Calculated properties

free-standing (111) slab of polar orthorhombic (Pca21) Hf₀.₅Zr₀.₅O₂ with 10 cation layers, adsorbed OH⁻/H⁺ pairs at 1 per 45 Å² (anion on the positive face, cation on the negative), alternately stacked Hf and Zr planes, polar direction parallel to c by r2SCAN+rVV10 (remark: not checked against measurements) -> average cation Bader charge in cation layer 7 (counted from the positive polar surface) 2.67 e, average cation Bader charge in cation layer 8 (counted from the positive polar surface) 2.67 e, average cation Bader charge in cation layer 9 (counted from the positive polar surface) 2.68 e, average cation Bader charge in cation layer 10 (counted from the positive polar surface) 2.65 e